DFT results

| crystal | space group | system | method | D(E) averaged from about 0.4 eV below to about 0.4 eV above EF [states/eV per atom] |
|---|---|---|---|---|
| Cu2OSe | P-4m2, No. 115 | H_O defect, 25% H-doped, at a (001) biaxial strain of -1.6% (ordered structure's axes) | SCAN | 0.410 |